Within CAM-B3LYP, Al₇NSb₆ (No. 119) (remark: doubtful: the k-mesh, or the interpolation on it, may be too coarse) is found to have a theoretical bandgap of 5.30 eV.
Within r2SCAN, the Sm-Y-Mn-Sn compound Sm₂YMn₄Sn₄ (No. 71) (remark: doubtful: it includes the strain energy of another functional's geometry) is found to have an E_f of -0.42 eV atom⁻¹.
RuGe (P6/mmm) was studied in PET-OMat-S (machine-learned potential), where its mean atomic volume equals 16.8 A^3/atom.
La₂C₂N₄O (No. 15) was studied in r2SCAN, where its E_f equals -1.54 eV atom⁻¹.
Within HSE06, Mg3BN3 (P4/mmm) (+2% biaxial strain in the (001) plane) is found to have a strain perpendicular to the (001) plane of -0.712 %.
MgCdSn₂O₄ (magnesium cadmium tin oxide) (No. 25) was studied in r²SCAN+D3(BJ), where its mean atomic volume equals 16.7 A^3/atom.
Sc6Ru3Rh2 (Immm) was studied in r2SCAN, where its density of states within about 0.4 eV of the Fermi energy equals 0.546 states/eV per atom.
Lu₆WO₁₂ (lutetium tungsten oxide) (No. 148) was studied in optB86b-vdW (remark: doubtful: it includes the strain energy of another functional's geometry), where its E_f equals -3.53 eV atom⁻¹.